Cu₃Ti [Pmmn] by G0W0@r2SCAN → G0W0 quasiparticle lifetime of electrons 2 eV above the Fermi level 2.75 fs, electron IMFP at 2 eV (G0W0) 0.8 nm, electron IMFP at 5 eV (G0W0) 0.7 nm, quasihole lifetime at 2 eV from one-shot GW 9.5 fs, hole λ_inel (2 eV, G₀W₀) 2.0 nm
Ba3Ga3Si [Imm2] by G0W0@r2SCAN → G0W0 quasiparticle lifetime of electrons 2 eV above the Fermi level 3.5 fs, electron IMFP at 2 eV (G0W0) 1.3 nm, electron IMFP at 5 eV (G0W0) 0.6 nm, quasihole lifetime at 2 eV from one-shot GW 2.1 fs, hole λ_inel (2 eV, G₀W₀) 0.6 nm
GaV₂N MAX phase by G0W0@r2SCAN → G0W0 quasiparticle lifetime of electrons 2 eV above the Fermi level 2.6 fs, electron IMFP at 2 eV (G0W0) 0.47 nm, electron IMFP at 5 eV (G0W0) 0.6 nm, quasihole lifetime at 2 eV from one-shot GW 4.2 fs, hole λ_inel (2 eV, G₀W₀) 1.1 nm
RuMo₄ [R3̄m] by G0W0@r2SCAN → G0W0 quasiparticle lifetime of electrons 2 eV above the Fermi level 7.7 fs, electron IMFP at 2 eV (G0W0) 2.11 nm, electron IMFP at 5 eV (G0W0) 1.4 nm, quasihole lifetime at 2 eV from one-shot GW 8.5 fs, hole λ_inel (2 eV, G₀W₀) 3.2 nm
SnLiAs [R3̄m] by G0W0@r2SCAN → G0W0 quasiparticle lifetime of electrons 2 eV above the Fermi level 9.4 fs, electron IMFP at 2 eV (G0W0) 5.0 nm, electron IMFP at 5 eV (G0W0) 1.77 nm, quasihole lifetime at 2 eV from one-shot GW 18.3 fs, hole λ_inel (2 eV, G₀W₀) 10.0 nm
silver bismuth telluride [R3̄m] by G0W0@r2SCAN → G0W0 quasiparticle lifetime of electrons 2 eV above the Fermi level 32.7 fs, electron IMFP at 2 eV (G0W0) 23.9 nm, electron IMFP at 5 eV (G0W0) 2.8 nm, quasihole lifetime at 2 eV from one-shot GW 25.3 fs, hole λ_inel (2 eV, G₀W₀) 18.6 nm
CrPd4 [I4/m] by G0W0@r2SCAN → G0W0 quasiparticle lifetime of electrons 2 eV above the Fermi level 5.3 fs, electron IMFP at 2 eV (G0W0) 2.1 nm, electron IMFP at 5 eV (G0W0) 0.95 nm, quasihole lifetime at 2 eV from one-shot GW 2.0 fs, hole λ_inel (2 eV, G₀W₀) 0.4 nm
PtSc₂ [Pnma] by G0W0@r2SCAN → G0W0 quasiparticle lifetime of electrons 2 eV above the Fermi level 3.6 fs, electron IMFP at 2 eV (G0W0) 0.5 nm, electron IMFP at 5 eV (G0W0) 0.2 nm, quasihole lifetime at 2 eV from one-shot GW 1.9 fs, hole λ_inel (2 eV, G₀W₀) 0.7 nm
BiSn₂Ga [I4̄2d] by G0W0@r2SCAN → G0W0 quasiparticle lifetime of electrons 2 eV above the Fermi level 14.7 fs, electron IMFP at 2 eV (G0W0) 7.5 nm, electron IMFP at 5 eV (G0W0) 1.4 nm, quasihole lifetime at 2 eV from one-shot GW 13.0 fs, hole λ_inel (2 eV, G₀W₀) 5.9 nm
GaCa₄Si₃ [Pmm2] by G0W0@r2SCAN → G0W0 quasiparticle lifetime of electrons 2 eV above the Fermi level 5.2 fs, electron IMFP at 2 eV (G0W0) 2.1 nm, electron IMFP at 5 eV (G0W0) 0.5 nm, quasihole lifetime at 2 eV from one-shot GW 4.4 fs, hole λ_inel (2 eV, G₀W₀) 1.6 nm
Zr₄ScN₄ [I4/m] by G0W0@r2SCAN → G0W0 quasiparticle lifetime of electrons 2 eV above the Fermi level 6.7 fs, electron IMFP at 2 eV (G0W0) 2.9 nm, electron IMFP at 5 eV (G0W0) 0.5 nm, quasihole lifetime at 2 eV from one-shot GW 5.1 fs, hole λ_inel (2 eV, G₀W₀) 1.6 nm
Zn₃Mo [Pm3̄m] by G0W0@r2SCAN → G0W0 quasiparticle lifetime of electrons 2 eV above the Fermi level 6.2 fs, electron IMFP at 2 eV (G0W0) 4.2 nm, electron IMFP at 5 eV (G0W0) 1.9 nm, quasihole lifetime at 2 eV from one-shot GW 8.6 fs, hole λ_inel (2 eV, G₀W₀) 2.7 nm
Pd₂LuSi [Pnma] by G0W0@r2SCAN → G0W0 quasiparticle lifetime of electrons 2 eV above the Fermi level 8.1 fs, electron IMFP at 2 eV (G0W0) 1.9 nm, electron IMFP at 5 eV (G0W0) 0.7 nm, quasihole lifetime at 2 eV from one-shot GW 8.5 fs, hole λ_inel (2 eV, G₀W₀) 1.8 nm
Co₂SbTe₂ [P6₃/mmc] by G0W0@r2SCAN → G0W0 quasiparticle lifetime of electrons 2 eV above the Fermi level 5.0 fs, electron IMFP at 2 eV (G0W0) 2.3 nm, electron IMFP at 5 eV (G0W0) 2.2 nm, quasihole lifetime at 2 eV from one-shot GW 2.6 fs, hole λ_inel (2 eV, G₀W₀) 0.5 nm
Rh₂Se₃ [R3̄m] by G0W0@r2SCAN → G0W0 quasiparticle lifetime of electrons 2 eV above the Fermi level 3.8 fs, electron IMFP at 2 eV (G0W0) 1.8 nm, electron IMFP at 5 eV (G0W0) 2.1 nm, quasihole lifetime at 2 eV from one-shot GW 4.7 fs, hole λ_inel (2 eV, G₀W₀) 0.79 nm
TaTi₃C₄ [Cmmm] by G0W0@r2SCAN → G0W0 quasiparticle lifetime of electrons 2 eV above the Fermi level 10.5 fs, electron IMFP at 2 eV (G0W0) 4.5 nm, electron IMFP at 5 eV (G0W0) 1.2 nm, quasihole lifetime at 2 eV from one-shot GW 15.4 fs, hole λ_inel (2 eV, G₀W₀) 11.0 nm
C15 Laves phase Pt₂Ba by G0W0@r2SCAN → G0W0 quasiparticle lifetime of electrons 2 eV above the Fermi level 7.4 fs, electron IMFP at 2 eV (G0W0) 3.0 nm, electron IMFP at 5 eV (G0W0) 1.33 nm, quasihole lifetime at 2 eV from one-shot GW 10.0 fs, hole λ_inel (2 eV, G₀W₀) 2.0 nm
Sc2Cu2P3 [C2/m] by G0W0@r2SCAN → G0W0 quasiparticle lifetime of electrons 2 eV above the Fermi level 8.6 fs, electron IMFP at 2 eV (G0W0) 1.6 nm, electron IMFP at 5 eV (G0W0) 0.8 nm, quasihole lifetime at 2 eV from one-shot GW 10.9 fs, hole λ_inel (2 eV, G₀W₀) 2.9 nm
Co8Ge [I4/mmm] by G0W0@r2SCAN → G0W0 quasiparticle lifetime of electrons 2 eV above the Fermi level 2.42 fs, electron IMFP at 2 eV (G0W0) 1.4 nm, electron IMFP at 5 eV (G0W0) 1.2 nm, quasihole lifetime at 2 eV from one-shot GW 4.5 fs, hole λ_inel (2 eV, G₀W₀) 0.6 nm
tetragonal diplatinum silicide by G0W0@r2SCAN → G0W0 quasiparticle lifetime of electrons 2 eV above the Fermi level 9.4 fs, electron IMFP at 2 eV (G0W0) 11.0 nm, electron IMFP at 5 eV (G0W0) 2.3 nm, quasihole lifetime at 2 eV from one-shot GW 14.3 fs, hole λ_inel (2 eV, G₀W₀) 9.7 nm
AlPt₂Ba [Pnma], start: r²SCAN by G0W0@r2SCAN → G0W0 quasiparticle lifetime of electrons 2 eV above the Fermi level 7.6 fs, electron IMFP at 2 eV (G0W0) 2.8 nm, quasihole lifetime at 2 eV from one-shot GW 8.5 fs, hole λ_inel (2 eV, G₀W₀) 0.8 nm, electron IMFP at 5 eV (G0W0) 0.8 nm
Ni₅Ge [Cmme] by G0W0@r2SCAN → G0W0 quasiparticle lifetime of electrons 2 eV above the Fermi level 4.8 fs, electron IMFP at 2 eV (G0W0) 3.6 nm, electron IMFP at 5 eV (G0W0) 1.2 nm, quasihole lifetime at 2 eV from one-shot GW 1.8 fs, hole λ_inel (2 eV, G₀W₀) 0.1 nm
RhNi₂S₄ [Imma] by G0W0@r2SCAN → G0W0 quasiparticle lifetime of electrons 2 eV above the Fermi level 6.3 fs, electron IMFP at 2 eV (G0W0) 2.0 nm, electron IMFP at 5 eV (G0W0) 2.1 nm, quasihole lifetime at 2 eV from one-shot GW 3.8 fs, hole λ_inel (2 eV, G₀W₀) 0.3 nm
GaNi₄Ge₃ [Pmc2₁] by G0W0@r2SCAN → G0W0 quasiparticle lifetime of electrons 2 eV above the Fermi level 9.1 fs, electron IMFP at 2 eV (G0W0) 5.5 nm, electron IMFP at 5 eV (G0W0) 1.5 nm, quasihole lifetime at 2 eV from one-shot GW 5.5 fs, hole λ_inel (2 eV, G₀W₀) 0.5 nm
Ga₂InAu₂ [P6₃/mmc] by G0W0@r2SCAN → G0W0 quasiparticle lifetime of electrons 2 eV above the Fermi level 13.8 fs, electron IMFP at 2 eV (G0W0) 14.2 nm, electron IMFP at 5 eV (G0W0) 2.8 nm, quasihole lifetime at 2 eV from one-shot GW 8.3 fs, hole λ_inel (2 eV, G₀W₀) 7.9 nm
stannite-type ZnCu₂GeTe₄ by G0W0@r2SCAN → G0W0 quasiparticle lifetime of electrons 2 eV above the Fermi level 14.0 fs, electron IMFP at 2 eV (G0W0) 5.1 nm, electron IMFP at 5 eV (G0W0) 1.9 nm, quasihole lifetime at 2 eV from one-shot GW 7.4 fs, hole λ_inel (2 eV, G₀W₀) 1.2 nm
SnZrY [P4/nmm] by G0W0@r2SCAN → G0W0 quasiparticle lifetime of electrons 2 eV above the Fermi level 4.4 fs, electron IMFP at 2 eV (G0W0) 1.7 nm, electron IMFP at 5 eV (G0W0) 0.5 nm, quasihole lifetime at 2 eV from one-shot GW 4.8 fs, hole λ_inel (2 eV, G₀W₀) 1.0 nm
ZrLiAs [P4/nmm] by G0W0@r2SCAN → G0W0 quasiparticle lifetime of electrons 2 eV above the Fermi level 4.6 fs, electron IMFP at 2 eV (G0W0) 2.2 nm, electron IMFP at 5 eV (G0W0) 0.7 nm, quasihole lifetime at 2 eV from one-shot GW 7.8 fs, hole λ_inel (2 eV, G₀W₀) 2.16 nm
yttrium hexaboride [Pm3̄m] by G0W0@r2SCAN → G0W0 quasiparticle lifetime of electrons 2 eV above the Fermi level 8.7 fs, electron IMFP at 2 eV (G0W0) 3.9 nm, electron IMFP at 5 eV (G0W0) 0.9 nm, quasihole lifetime at 2 eV from one-shot GW 16.9 fs, hole λ_inel (2 eV, G₀W₀) 10.0 nm
Pb₄PtK [Immm] by G0W0@r2SCAN → G0W0 quasiparticle lifetime of electrons 2 eV above the Fermi level 5.79 fs, electron IMFP at 2 eV (G0W0) 3.2 nm, electron IMFP at 5 eV (G0W0) 0.8 nm, quasihole lifetime at 2 eV from one-shot GW 4.9 fs, hole λ_inel (2 eV, G₀W₀) 1.4 nm
InZr₃H₂ [Ama2] by G0W0@r2SCAN → G0W0 quasiparticle lifetime of electrons 2 eV above the Fermi level 5.2 fs, electron IMFP at 2 eV (G0W0) 2.6 nm, electron IMFP at 5 eV (G0W0) 0.3 nm, quasihole lifetime at 2 eV from one-shot GW 3.3 fs, hole λ_inel (2 eV, G₀W₀) 0.7 nm
GaSc₂As [Cmcm] by G0W0@r2SCAN → G0W0 quasiparticle lifetime of electrons 2 eV above the Fermi level 6.35 fs, electron IMFP at 2 eV (G0W0) 1.6 nm, electron IMFP at 5 eV (G0W0) 0.5 nm, quasihole lifetime at 2 eV from one-shot GW 7.4 fs, hole λ_inel (2 eV, G₀W₀) 2.4 nm